{"formula": "bilayer of a-SiO₂ on top of a-InGaZnO₄", "case": "O atom (bonded to 2 Si at 1.62 Å with an angle of 123°; 5.8 Å into the amorphous SiO2 from the interface) in a stack", "xc": "r²SCAN ΔSCF on HSE06 geometries", "remark": "atoms' shifts narrowly missed their lab check; one small model of the interface; includes this model's interface dipole", "O 1s chemical shift from the average binding energy in the bulk-like region of the amorphous InGaZnO₄ [eV]": 1.56}
{"formula": "the aqueous cleavage of the Si-N bond of Si(CH3)3-NHSiH3 (a cluster model of SiCN) by H3PO4", "case": "3 further explicit waters, etchant at 1 mol/L, direct path with no adduct", "xc": "ωB97M-V/SMD//B3LYP-D4", "remark": "this method missed its lab check", "E_el(reactant complex) − E_el(separated reactants) [kJ mol⁻¹]": -52.8, "electronic energy of the transition state relative to the separated reactants (Si-O forms and Si-N breaks) [kJ/mol]": -30.8, "electronic energy of the product complex relative to the isolated reactants [kJ mol⁻¹]": -109.9}
{"formula": "bond-breaking step CH₃CH₂OH* → CH₂CH₂OH* + H* on bromine-precovered molybdenum (110), 5.3 Br nm⁻²", "case": "cell cross-section 1.12 nm^2", "xc": "rev-vdW-DF2", "remark": "this method missed its lab check on clean surfaces' barriers; any barrier to entering the layer is left out", "E_a,app (from the gas-phase reactant) [eV]": 0.22}
{"formula": "amorphous Si₃N₄ with surface densities of 4.3 NH₂ and 4.3 NH per nm²", "case": "reaction N-[C2H6ClSi]* + HfCl4 → N-HfCl3* + [C2H6ClSi]Cl at a full inhibitor layer of dichlorodimethylsilane (bound by SiMe2Cl2 + H* → SiC2H6Cl* + HCl; 2.6 per nm²), less one molecule per cell,, supercell area 1.16 nm², p_gas = 10 Pa", "xc": "transition-state theory on optB88-vdW//r²SCAN+rVV10", "remark": "not checked against measurements; an unconfirmed saddle; its edge-sharing tetrahedra may be unusually reactive; one patch of a glass that a learned potential made; the slab has a lower form; with estimated vibrations", "lg(k/s⁻¹) for the reaction starting from the adsorbed state, 250 °C": -20.4}
{"formula": "MoN(PF₃)₂* dissociation to Mo(PF₃)₂* and N* on β-Mo₂N(001) (Mo/N termination)", "xc": "harmonic transition-state theory on r²SCAN+rVV10//rev-vdW-DF2", "remark": "the same calculation in rev-vdW-DF2 missed its lab check on barriers", "log10(k_1/s⁻¹), forward step, T = 200 °C": 8.7, "log10(k_1/s⁻¹), forward step, T = 300 °C": 9.4, "log10(k_1/s⁻¹), forward step, T = 400 °C": 9.8, "log₁₀(k_−1/s⁻¹), reverse step, per site with θ = 1 for each reacting adsorbate, T = 300 °C": 6.7}
{"formula": "reaction AlF₂I(g) + e⁻ → AlFI⁺(g) + F(g) + 2e⁻", "xc": "r²SCAN-D4//ωB97X-D3(BJ)", "remark": "not checked against measurements", "thermodynamic threshold (T = 0 K) [eV]": 14.30}
{"formula": "reaction of BCl₃ with CH₃OH to form BCl₂OCH₃ and HCl in the gas phase", "xc": "r²SCAN-D4//ωB97X-D3(BJ)", "remark": "the same calculation in ωB97M-V missed its lab check on activation energies", "singlet TS enthalpy relative to isolated reactants (T = 298 K) [kJ mol⁻¹]": 7.7}
{"formula": "Ni₂Si", "sg": "Pnma, #62", "case": "P interstitial", "xc": "RPBE + defect scattering theory", "remark": "not checked against measurements; may not be converged with the cell's size; a host atom left its site as it relaxed", "Δρ_0,avg/c in the dilute limit [μΩ cm per at.%]": 33.5}
{"formula": "hydroxylated (101) surface of α-cristobalite SiO₂ with 4.9 single silanol groups nm⁻²", "case": "etch step (*O)3Si(OH) + HF(g) + H2O(g) → (*O)2SiF(OH) + *OH + H2O(g) (HF breaking the Si-O back bond, with H2O as the proton's relay), 1.63 nm^2 surface supercell", "xc": "transition-state theory on rev-vdW-DF2//r²SCAN+rVV10", "remark": "r2SCAN+rVV10 missed its lab check on barriers; the products lie above the transition state", "log10 of the rate coefficient in s⁻¹ for crossing the activation barrier from the adsorbed state, 25 °C": -7.3, "log10 of the rate coefficient in s⁻¹ for crossing the activation barrier from the adsorbed state, 250 °C": 0.7, "log10 of the rate coefficient in s⁻¹ for crossing the activation barrier from the adsorbed state, 600 °C": 4.9}
{"formula": "gas-phase dissociative electron attachment e⁻ + TiCpBr3 → TiCpBr2⁻ + Br", "xc": "ωB97M-V//ωB97X-D3(BJ)", "remark": "not checked against measurements; far from the other functionals", "thermodynamic threshold (T = 0 K) [eV]": 0.86}
{"formula": "a-In–Ga–Zn–O with cation ratio In:Ga:Zn = 5:1:3", "case": "O atom (bonded to 1 In and 2 Zn; to 2 In and 2 Zn without the defect; 3.23 Å from the defect) at interstitial H (charge -1; as a hydroxyl; nearest metals Zn at 2.7 Å, In at 2.8 Å, In at 2.8 Å, In at 2.8 Å and Zn at 2.9 Å)", "xc": "DFT-r2SCAN", "remark": "not checked against measurements; a learned potential made the glass; it may ionize in a larger cell; metals trap two of the electrons, and in HSE06 such forms are almost never as stable as charge +1; includes a lasting rearrangement of the glass; without the cell's charged background, about 0.2 eV higher per unit of positive charge; with the core hole its sign may differ", "initial-state O 1s core-level shift (CLS) from the mean O binding energy in the defect-free film [eV]": -0.19, "initial-state chemical shift of the O 1s XPS binding energy from the same atom's defect-free value [eV]": 0.42}
{"formula": "attack of H₃PO₄(aq) that breaks the Si–N bond of Si(NHSiH₃)(OH)₂-NHSiH₃ (a cluster representing silicon nitride)", "case": "explicit solvation by 3 further H2O, 1 mol dm⁻³ etchant, by an associative mechanism", "xc": "ωB97M-V/C-PCM//B3LYP-D4", "remark": "this method missed its lab check; the change with temperature is unreliable; ωB97M-V's Si-N barriers are far below those from measured etch rates", "log10 of the Eyring rate constant per bond (s⁻¹) at 80 °C and 1 M etchant": 4.8, "log10 of the Eyring rate constant per bond (s⁻¹) at 160 °C and 1 M etchant": 4.1}
{"formula": "gaseous WO2I", "case": "name: iododioxotungsten", "xc": "ωB97M-V without VV10//ωB97X-D3(BJ)", "remark": "not checked against measurements", "α_iso (static, electronic) [Å^3]": 11.6}
{"formula": "gaseous RuBr", "xc": "PBE0-D3(BJ)", "remark": "spin-orbit coupling is treated only roughly", "distance from the central Ru to the ligand Br atom [Å]": 2.391, "intrinsic atomic orbital charge on the central Ru [e]": 0.48, "central-atom Ru charge from Bader charge analysis [e]": 0.51}
{"formula": "substitutional Zn impurity at a lattice site 2.3 Å beneath the (111) surface of Pd", "xc": "r²SCAN+rVV10 on rescaled rev-vdW-DF2 geometries", "remark": "the same calculation in rev-vdW-DF2 missed its lab check on pure metals", "ΔE_sub (Zn from Zn(s), Pd to Pd(s)) [eV]": -1.69, "energy of the impurity at this site relative to the same kind of site 4.5 Å deep (negative means more stable here) [eV]": -0.10}
{"formula": "gaseous Zn(C2H5)I", "case": "10 Pa in 100 Pa of N2", "xc": "unimolecular rate theory on PBE0-D3(BJ)", "remark": "the same calculation in ωB97M-V missed its lab check on main-group rates", "decadic logarithm of the overall unimolecular decomposition rate by single-step reactions, in s⁻¹, at 100 °C": -16.1, "decadic logarithm of the overall unimolecular decomposition rate by single-step reactions, in s⁻¹, at 200 °C": -9.9, "decadic logarithm of the overall unimolecular decomposition rate by single-step reactions, in s⁻¹, at 300 °C": -5.8, "decadic logarithm of the overall unimolecular decomposition rate by single-step reactions, in s⁻¹, at 400 °C": -2.8, "T at which k_uni,tot = 0.01 s⁻¹ (one-step decomposition) [°C]": 435}
{"formula": "a-In–Ga–Zn–O with cation ratio In:Ga:Zn = 2:1:1", "case": "O atom (bonded to 3 In and 1 Ga; 3.03 Å from the defect) at interstitial H (charge -1; as H on metal; nearest metals Ga at 1.5 Å, In at 2.3 Å, In at 2.9 Å, In at 3.1 Å and In at 3.3 Å)", "xc": "HSE06 on r²SCAN geometries", "remark": "such values missed their lab check; a learned potential made the glass; usually not the lowest form at this charge; includes a lasting rearrangement of the glass", "electric quadrupole coupling constant C_Q of the O-17 nucleus [MHz]": 4.25}
{"formula": "reaction ring-C6* → chain-C6* on Co/Si-terminated CoSi(100)", "case": "chain-C6: a chain of bare carbon atoms, ring-C6: a ring of bare carbon atoms", "xc": "RPBE//rev-vdW-DF2", "remark": "the surface itself rearranges; the barrier may be too low, as DFT didn't follow the whole path", "activation energy from the adsorbed reactant [eV]": 0.55}
{"formula": "Si", "sg": "Fd-3m, #227", "case": "tensile axis ∥ [111], all other σ_ij = 0", "xc": "RPBE", "true tensile stress at 1% strain [GPa]": 1.71, "true tensile stress at 2.5% strain [GPa]": 4.18, "true tensile stress at 5% strain [GPa]": 8.03, "true tensile stress at 7.5% strain [GPa]": 11.4, "true tensile stress at 10% strain [GPa]": 14.3, "true tensile stress at 12.5% strain [GPa]": 16.5}
{"formula": "SiH₂(GeH₃)-GeH₃ + ClO⁻ reaction in aqueous solution (Si–Ge bond oxidation, SiGe cluster model)", "case": "explicit solvation by 3 extra waters, 1 molar etchant, oxidation in more than one elementary step", "xc": "PBE0-D3(BJ)/SMD//B3LYP-D4", "remark": "this method missed its lab check", "Gibbs free energy of the reactant complex relative to the separated reactants at 25 °C [kJ mol⁻¹]": 30.9, "ΔG‡(TS1) vs. separated reactants (Si–O formation, 25 °C) [kJ mol⁻¹]": 50.1, "relative Gibbs energy of the intermediate adduct (25 °C, separated reactants taken as zero) [kJ mol⁻¹]": 43.0, "Gibbs energy of the second transition state relative to the separated reactants (Ge-O forms, Si-Ge breaks and O-Cl breaks, 25 °C) [kJ/mol]": 51.1, "Gibbs energy ΔG of the post-reactive complex relative to the reactants at infinite separation (25 °C) [kJ mol⁻¹]": -353.4}
{"formula": "Si dangling bond (backed by three O) near the interface of nitrided SiO2 on Si0.75Ge0.25(110) strained to Si", "case": "6.1 Å into the amorphous SiO2 from interface 1, total charge 0, reaction: Si• + H2 → Si-H + H", "xc": "HISS", "remark": "one path at one site in one model; the same calculation in HSE06 missed its lab check", "ΔE_IS vs. DB⁰ + H₂(g) [eV]": 0.02, "relative energy of the transition state (zero: separated neutral dangling bond and H₂ gas molecule) [eV]": 0.48, "formation energy of the final state from the neutral dangling bond and gas-phase H₂ [eV]": 0.27, "ΔE(∞), reactants and products each at infinite separation [eV]": 0.24}
{"formula": "hydroxyl-terminated α-Al₂O₃(0001) at a bridging OH coverage of 15.3 nm⁻²", "case": "C atom (bonded to H and 2 C; one of 5 alike) of intact adsorbed MgCp2, at a coverage of 0.73/nm²", "xc": "r²SCAN on r²SCAN+rVV10 geometries", "remark": "partly dissociated, with a bond stretched by over 18%", "ground-state partial charge on C from Bader analysis [e]": -0.09, "final-state Bader charge of C, including the core-hole charge [e]": -1.24, "ΔN_Bader of the adsorbate (core-hole state minus ground state, overestimates charge transfer)": 0.12, "peak-to-peak variation of the initial-state carbon 1s shift among like atoms [eV]": 0.54}
{"formula": "a-In–Ga–Zn–O with cation ratio In:Ga:Zn = 1:3:2", "case": "Ga atom (bonded to 4 O; 3.39 Å from the defect) at an O vacancy holding one H (charge -1; as H on metal; the missing O was bonded to 3 Ga; nearest metals Ga at 1.4 Å, In at 2.1 Å, Zn at 2.4 Å, Ga at 3.3 Å and Ga at 3.4 Å)", "xc": "HSE06 on r²SCAN geometries", "remark": "such values missed their lab check; a learned potential made the glass; metals trap two of the electrons, and in HSE06 such forms are almost never as stable as charge +1", "C_Q (e²qQ/h) of ⁷¹Ga [MHz]": 18.5}
{"formula": "amorphous Ga-Zn oxide (Ga:Zn = 1:5)", "case": "O atom (neighbours Ga at 1.85 Å (which has 4 O), Zn at 1.91 Å (4 O), Zn at 1.93 Å (4 O)), defect-free, quenched sample 2", "xc": "DFT-r2SCAN", "remark": "not checked against measurements; a learned potential made the glass", "initial-state O 1s core-level shift (CLS) from the mean O binding energy in the defect-free film [eV]": -0.22}
{"formula": "clean Si(001)-(2×1) with a single subsurface As dopant atom just under the site", "case": "reaction BH3(g) → BH2* + H* (dissociative adsorption) at the two atoms of one dimer (bare Si and bare Si), periodic surface cell, 2.36 nm²", "xc": "r²SCAN+rVV10", "remark": "not checked against measurements", "binding energy before reaction (negative if bound) [eV]": -2.05, "reaction energy with the separated reactants as the zero of energy, to the product [eV]": -1.95}
{"formula": "amorphous In-Ga-O with In:Ga = 1:2", "case": "Ga atom (bonded to 4 O; 3.51 Å from the defect) at interstitial H (charge +1; as a hydroxyl; nearest metals Ga at 2.3 Å, In at 2.5 Å, In at 2.5 Å, Ga at 2.7 Å and Ga at 2.9 Å)", "xc": "LAK on r²SCAN geometries", "remark": "such values missed their lab check; a learned potential made the glass", "C_Q (e²qQ/h) of ⁷¹Ga [MHz]": -20.7}
{"formula": "gas-phase dissociative electron attachment e⁻ + SiMe2(SH) → SiMe(SH) + CH3⁻", "xc": "CCSD(T)//ωB97X-D3(BJ)", "remark": "not checked against measurements", "thermodynamic threshold (T = 0 K) [eV]": 2.12}
{"formula": "La₃N₆V₂", "sg": "I4/mmm, #139", "case": "structure optimized with r2SCAN", "xc": "DFT-PBEsol", "average Fermi velocity [×10⁵ m/s]": 4.04}
{"formula": "single Hf-for-Si substitution in the terminating Si plane of Mo₃Si(110)", "xc": "rev-vdW-DF2", "Hf z-coordinate relative to the top atoms of the clean slab (positive towards vacuum) [Å]": 0.38, "off-centre displacement of the hafnium atom [Å]": 0.39, "r(Hf–nearest Mo) [Å]": 2.76, "atoms-in-molecules (AIM) charge of hafnium [e]": 0.74, "maximum host-atom displacement Δr_max [Å]": 0.09}
{"formula": "dissociation of adsorbed SiHCl₂ into adsorbed SiCl₂ and H on Ni(111)", "xc": "rev-vdW-DF2", "remark": "not checked against measurements", "reaction energy for separately adsorbed reactants and products [eV]": -0.65}
{"formula": "a free-standing (112) film of 8 cation layers cut from tetragonal (P42/nmc) Hf0.5Zr0.5O2", "case": "indexed on a 3.6 × 3.6 × 5.2 Å cell, Hf and Zr in alternate planes, at -3% biaxial strain, bare", "xc": "r²SCAN+rVV10", "remark": "this method missed its lab check; the film left that phase as it relaxed, and what it became depends on the search", "percentage change from bulk in the separation of cation layers 1 and 2 (labelled from the surface inwards, mean of upper and lower faces) [%]": -10.4, "percentage change from bulk in the separation of cation layers 2 and 3 (labelled from the surface inwards, mean of upper and lower faces) [%]": 6.5, "percentage change from bulk in the separation of cation layers 3 and 4 (labelled from the surface inwards, mean of upper and lower faces) [%]": 7.4, "percentage change from bulk in the separation of cation layers 4 and 5 (labelled from the surface inwards, mean of upper and lower faces) [%]": 3.3}
{"formula": "Cl-doped β-Ga₂O₃ (C2/m, 1.67% of O sites substituted, 9.5×10²⁰ cm⁻³)", "case": "periodic array of neutral dopants, site beside 3 Ga (1 of them tetrahedral), at the undoped r2SCAN lattice, no spin-orbit coupling", "xc": "DFT-r2SCAN", "remark": "not checked against measurements", "doped-to-undoped band velocity ratio at the Fermi surface, corrected for supercell band folding": 0.99, "Bloch character of the unfolded band at the Fermi energy [%]": 98, "chlorine admixture in the band at the Fermi energy [%]": 0.9, "host band weight on the substitution site before doping (at the Fermi surface) [%]": 0.9}